Computed values

bond-breaking step that turns adsorbed AlFI2 into adsorbed AlFI plus iodine adatom on Al/Co-terminated CoAl(110) by harmonic transition-state theory on optB88-vdW//rev-vdW-DF2 (remark: the same calculation in rev-vdW-DF2 missed its lab check on barriers; a bond is so stretched that an adsorbate may be little more than its pieces) => base-10 logarithm of the per-site reverse rate constant in s⁻¹ at 300 °C and unit coverages 7.5
clean TiN(100), C atom (bonded to 2 C and S) of intact adsorbed PhSH, at a coverage of 0.86/nm² by PBEsol ΔSCF on r2SCAN+rVV10 geometries (remark: its lab check passed, but had no case like this) => carbon 1s electron binding energy below the Fermi level after calibration against a single experimental peak 285.74 eV
SiO2-covered Si(001) (model #2), Si atom (bonded to 1 O at 1.61 Å, 1 Cl at 2.26 Å and 2 Si at 2.39 to 2.40 Å; bonded to the added Cl; 1.5 Å into the Si from the interface) at a regular Si-Si bond with added Cl (charge +1; 1.5 Å into the Si from the interface) in a stack by HSE06 (remark: one small model of the interface; the named bond stays whole, and another breaks) => q_Si (IAO, ground state) 0.74 e
bare W(110) substrate, ordered monolayer of the amine C4H11N (R-NH2 → RNH2*, R = butyl), 4.04 molecules per square nanometre, with 2 in the computational cell by BEEF-vdW on rev-vdW-DF2 geometries (remark: this kind of calculation missed its lab check; such changes were mostly too negative) => change in work function after coating (Δφ) -2.68 eV
low-density amorphous SiO2 network, reaction Si-O + HF → Si-F + H-O of one molecule with one Si-O bond, for one 1.61 Å Si–O bond chosen for its low-energy transition state, attacked Si coordinated by 4 O, leaving O by 2 Si, Si–O–Si angle 125° by PBE0-D3(BJ) on r2SCAN+rVV10 geometries (remark: the glass is a bond-switching model) => calculated supercell bandgap at the Γ point prior to insertion of the molecule 8.24 eV, calculated Γ–Γ gap of the periodic cell at the reactant-complex geometry 8.22 eV, calculated supercell band gap at Γ in the product state 8.24 eV
free pair of neutral zinc and tantalum atoms, most stable electronic state found, E = 0 for the dissociated atoms by scalar-relativistic r2SCAN (remark: not checked against measurements; lacks spin-orbit coupling, which matters here) => two-body interaction energy at 1 Å separation 157.3 eV, two-body interaction energy at 1.1 Å separation 98.48 eV, two-body interaction energy at 1.2 Å separation 62.46 eV, two-body interaction energy at 1.3 Å separation 40.17 eV, two-body interaction energy at 1.4 Å separation 26.20 eV, two-body interaction energy at 1.5 Å separation 17.25 eV
clean copper (111) surface, reaction [C2H3O2]* + HfI4 → I* + [C2H3O2]HfI3* at a full inhibitor layer of acetic acid (bound by AcOH → C2H3O2* + ½ H2; 6.7 per nm²), 1.48 nm² supercell, gas pressure 10 Pa by transition-state theory on r2SCAN+rVV10 (remark: not checked against measurements; a product has no bond to the surface, and might desorb; the top may be a constrained point on the way into the layer; with estimated vibrations) => log10 k_r (reverse reaction, k_r in s⁻¹) at 250 °C -1.1
GaAs:Mg (F-43m, N_Mg = 8.1×10²⁰ cm⁻³, 3.7% of Ga sites), periodic neutral impurities, r2SCAN lattice of the undoped host, spin-orbit coupling neglected by TASK on r2SCAN geometries (remark: not checked against measurements) => number of mobile holes per impurity atom 1
bare monoclinic ZrO2(-111), ordered monolayer of the carboxylic acid C3H6O2 (R-COOH → RCOO* + H*, R = ethyl, H* on a surface anion), 2.25 molecules per nm², 1 per cell by optB88-vdW on rev-vdW-DF2 geometries (remark: this kind of calculation missed its lab check; such changes were mostly too negative) => Φ_coated − Φ_uncoated (step in E_vac at zero band bending) -1.47 eV
second transition state in the aqueous cleavage of the Ge-N bond of Ge(OH)3-NH2 (a cluster model of the oxidised surface of a nitride of Ge) by acid hydrolysis with H3O⁺, 3 further explicit waters, etchant at 1 mol/L, associative path; at this point: H transfer by ωB97M-V/SMD//B3LYP-D4 => Wiberg bond index (WBI) for the Ge-N bond to the departing group 0.46, IAO partial charge of the central Ge 1.72 e, leaving-nitrogen IAO charge -0.75 e
gas-phase reaction TaMe → Ta + Me by ωB97M-V//PBE0-D3(BJ) (remark: spin-orbit coupling is treated only roughly) => bond dissociation enthalpy at 298 K 208.4 kJ mol⁻¹, reaction Gibbs free energy at 298 K and 1 bar 178 kJ mol⁻¹, reaction Gibbs free energy at 500 K and 1 bar 156 kJ mol⁻¹, reaction Gibbs free energy at 700 K and 1 bar 135 kJ mol⁻¹
amorphous Al2O3 bearing 7.2 OH groups per square nanometer, Br atom (bonded to Al of the surface) of reacted SiBr4 (split into Br3HOSi (with OH from the slab, with no bond to the surface) and Br (on Al)), at a coverage of 0.90/nm² by r2SCAN on r2SCAN+rVV10 geometries (remark: one small patch, and a learned potential made the glass; the surface is metastable, as it has a lower form; other products may be lower) => ground-state q_Bader(Br) -0.80 e, Bader atomic charge q(Br) in the core-hole final state, hole charge counted 0.04 e, Bader electrons gained by the adsorbate upon core-hole creation (overestimates the charge transfer) 0.13
amorphous Ga2O3, O atom (bonded to 4 Ga at 1.85 to 2.12 Å), pristine structure from quench run 2 by LAK on r2SCAN geometries (remark: such values missed their lab check; a learned potential made the glass) => ¹⁷O quadrupole coupling constant (C_Q) -2.08 MHz
TiN(001)/a-HfO2/TiN(001) stack, O atom (bonded to 3 Hf at 2.01 to 2.27 Å; 1.7 Å from the defect's centre; 3.5 Å into the amorphous HfO2 from the electrode's outer plane) at an O vacancy (2.0 Å into the amorphous HfO2 from the electrode's outer plane) in a stack by r2SCAN ΔSCF (remark: atoms' shifts narrowly missed their lab check; one small model of the interface; the stack has a lower, rebuilt form; the shift's zero is unsure by a few tenths of an eV) => O 1s XPS chemical shift from the mean binding energy 3–5.5 Å from the metal electrode in defect-free amorphous HfO2 0.01 eV
reaction cyclo[C(CH3)(O)CHCHCHCH]* → (MeCp)* + O* on Rh(211) by RPBE//rev-vdW-DF2 => forward activation barrier from the adsorbed reactant 0.57 eV
a single Au adatom on two layers of pseudomorphic Au on Ru(0001) by transition-state theory on r2SCAN+rVV10 (remark: not checked against measurements; the adatom is metastable, as it's lower once it enters or rearranges the surface; the added element's arrangement is assumed; the prefactor is assumed, and may be tenfold off; only a scale, as the barrier is under 3 kT) => single-path hopping rate in the most favourable direction at 100 °C 5.4e+11 s⁻¹, single-path hopping rate in the most favourable direction at 250 °C 1.6e+12 s⁻¹, single-path hopping rate in the most favourable direction at 400 °C 3.2e+12 s⁻¹